Within r2SCAN, a pair made of Ga substituting for Al and Hf substituting for Al (GaAl–HfAl) in w-aluminium nitride (charge -1, atom: Ga with 3 N at 2.02 to 2.07 Å, part of the defect) is found to have a ground-state Bader charge of Ga of 0.70 e.
layered hexagonal GaN alloyed with Zn and Ti (8.33% and 8.33% of the cation sublattice, respectively), flat layers imposed (wz (0001) in-plane lattice, ε$_{∥}$ = +2%, 1 SQS, Ga$_{40}$Zn$_{4}$Ti$_{4}$N$_{48}$) was studied in LDA (remark: the same calculation in HSE06 missed its lab check), where its computed bandgap energy (counting any defect levels) equals 1.61 eV.